Computed values

With r2SCAN meta-GGA, we obtain for Mg4Zn2Ga (R-3m) (remark: elastically unstable) a density of 3.60 g/cm³.

Calculations on Y2GeRuO8 (C2) with r2SCAN meta-GGA (remark: elastically unstable) yield a density of 5.62 g/cm³.

With r2SCAN meta-GGA, we obtain for La3Sn2 (P4/mbm) a density of 6.44 g/cm³.

With r2SCAN meta-GGA, we obtain for Ba2Pd3Ga4Ge (P-4m2) a density of 7.29 g/cm³.

Calculations on Ba2Au3In4Sn (P-4m2) with r2SCAN meta-GGA yield a density of 8.85 g/cm³.

With r2SCAN meta-GGA, we obtain for K3Nb3O6(BO3)2 (P-62m) a density of 3.85 g/cm³.

With r2SCAN meta-GGA, we obtain for CuZn3O(PO4)2 (C2/m) (remark: elastically unstable) a density of 4.66 g/cm³.

Calculations on NaNb13O33 (C2/m) with r2SCAN meta-GGA yield a density of 4.40 g/cm³.

Calculations on elemental tin (P6_3/mmc) with r2SCAN meta-GGA yield a density of 7.26 g/cm³. In the lab, Sn (white, tetragonal, I41/amd) shows a density of 7.31 g/cm³ (298 K).

With r²SCAN+rVV10, we obtain for scandium sesquiselenide (R-3m) (remark: elastically unstable) a density of 4.25 g/cm³. When Sc2Se3 (Sc2S3 type, orthorhombic, Fddd) is measured, the density is 4.55 g/cm³ (298 K).

Calculations on SrNiGa (P4/nmm) with r2SCAN meta-GGA yield a density of 5.17 g/cm³.

With r2SCAN meta-GGA, we obtain for Ba8Au2Zn (P1) a density of 4.86 g/cm³.

Calculations on BaAu2Te2 (I4_1/amd) with r²SCAN+rVV10 yield a density of 7.58 g/cm³.

With r²SCAN+rVV10, we obtain for SrAuVTe3 (P2_1/m) a density of 7.31 g/cm³.

With r²SCAN+U, we obtain for LaMn7O12 (C2/m) a density of 5.65 g/cm³.

Calculations on ordered Hg0.5Zn0.5O (R-3m) with r2SCAN meta-GGA yield a density of 9.20 g/cm³.

Calculations on MgZrPt4Zn2 (P4/mmm) with r2SCAN meta-GGA (remark: elastically unstable) yield a density of 13.6 g/cm³.

With r2SCAN meta-GGA, we obtain for HfRh6SiP3 (P-6) a density of 9.82 g/cm³.

Calculations on Eu5Nb4O15 (P-3m1) with r2SCAN meta-GGA yield a density of 7.24 g/cm³.

With r2SCAN meta-GGA, we obtain for AuRh(SO4)2 (C2/m) a density of 4.89 g/cm³.

With r2SCAN meta-GGA, we obtain for La2MgIr3Ga4 (P-4m2) (remark: elastically unstable) a density of 9.82 g/cm³.

Calculations on Y3Co7Zn2 (R-3m) with r2SCAN meta-GGA yield a density of 7.39 g/cm³.

Calculations on Mo3Se2S4 (P3m1) with r²SCAN+rVV10 yield a density of 5.44 g/cm³.

Calculations on La2AlVO6 (P2_1/c) with r²SCAN+U yield a density of 6.50 g/cm³.